Computed values

r2SCAN+rVV10 gives Sr₂HgSn (P4/mmm, tetragonal) an enthalpy of formation of -0.70 eV/atom. r2SCAN+rVV10 predicts that FeSnSe₃ (P2₁/m, monoclinic) has an enthalpy of formation of -0.37 eV/atom. r2SCAN gives CaPd5C3 (P-1) an enthalpy of formation of -0.19 eV/atom. r2SCAN gives Ba₃Y₂P₄ (C2/m, monoclinic) an enthalpy of formation of -1.43 eV/atom. Experimentally, NiS (α) has a formation enthalpy of -82 kJ/mol. r2SCAN+rVV10 predicts that NiS (nickel(II) sulfide) (Fm-3m, cubic) has an enthalpy of formation of -0.47 eV/atom. r2SCAN gives ScRu3Au (P-3m1) an enthalpy of formation of -0.12 eV/atom. r2SCAN predicts that Ga₇Ge₂ (P-1, triclinic) has an enthalpy of formation of 0.08 eV/atom. r2SCAN predicts that Sc₂CO (P6₃mc, hexagonal) has an enthalpy of formation of -2.03 eV/atom. r2SCAN predicts that Sr₃AuPO₂ (P3m1, trigonal) has an enthalpy of formation of -2.07 eV/atom. r2SCAN+rVV10 predicts that MgPd5P4 (P4/mbm) has an enthalpy of formation of -0.53 eV/atom. r2SCAN predicts that Cr₄Co₄Ga₃ (I4/mmm, tetragonal) has an enthalpy of formation of -0.05 eV/atom. r2SCAN+rVV10 gives LiHgIn3Bi4 (P-43m) an enthalpy of formation of -0.08 eV/atom.